Calculated properties

compound & symmetry & method & result \\
\hline
rhombohedral calcium uranate & - & r²SCAN & elastic stiffness constant C$_{11}$ 244 GPa; elastic stiffness constant C$_{12}$ 139 GPa; elastic stiffness constant C$_{13}$ 100 GPa; elastic stiffness constant C$_{33}$ 228 GPa; elastic stiffness constant C$_{44}$ 90.8 GPa; elastic stiffness constant C$_{14}$ 22.2 GPa \\
U$_{3}$PaNa$_{4}$N$_{8}$ & R$\bar{3}$m & r2SCAN shifted to the HSE06 gap & n$_{⊥c}$ (λ = 589 nm) 2.63; refractive index along the c axis at 589 nm 2.17 \\
Sc3TiSn2N2 & P3m1 & r²SCAN & volume per atom 16.2 Å3/atom \\
C14H15Cl2NS & P-1 & r2SCAN+rVV10 & electron effective mass m* 5.10 mₑ \\
GaBaKF$_{6}$ & P312 & r²SCAN & magnitude of e²qQ/h at the Ba site 0.621 MHz; max. NQR freq. (Ba) 0.310 MHz; Ga-site V$_{zz}$ 0.007 ×10²¹ V/m²; gallium electric field gradient (EFG) asymmetry parameter 0.00; magnitude of e²qQ/h at the Ga site 0.030 MHz; max. NQR freq. (Ga) 0.015 MHz \\
GaCuV$_{4}$C$_{2}$ & P$\bar{6}$m2 & r²SCAN & unscreened Drude plasma frequency ħω_p 2.95 eV; smallest principal value of unscreened ħω_p 1.90 eV; energy of the lowest plasmon mode 13.39 eV; absorptance averaged over the solar spectrum in the opaque limit 44 %; visible transmittance T$_{vis}$ at a film thickness of 10 nm 23 %; spectral width of the hyperbolic regime 0.00 eV \\
RbLuN$_{4}$H$_{8}$ & C2/c & r²SCAN & valence-band separation E$_{v1}$ − E$_{v2}$ 0.00 eV \\
ZnPt$_{5}$Ni$_{4}$ & P4/mmm & r²SCAN & average Bader charge of Ni 0.44 e; average Bader charge of Pt -0.48 e; average Bader charge of Zn 0.64 e \\